Simulation summary

Ga1 Mg1 Zn1 (C2/m) by r2SCAN+SOC → electronic density of states near the Fermi level (within about 0.4 eV) 0.284 states/eV per atom
(100) Fe1 Ir1 La1 Si2 surface (I-4m2), film thickness 12.2 Å by DFT-HSE06 → theoretical band-gap energy 0.00 eV
(100) ordered Ga0.2Al0.8Sb surface (I-4m2), film thickness 8.7 Å by DFT-r2SCAN → electron affinity 4.04 eV
Al2 Co1 Cu4 (I4mm), neutral Cu-site vacancy (next to 4 Al, 4 Co and 4 Cu), 35-atom host supercell, chemical potentials taken from the elemental phases by DFT-r2SCAN (remark: doubtful: the cells may be in different spin or electronic states, so their differences needn't come from the stated change) → defect formation energy 0.83 eV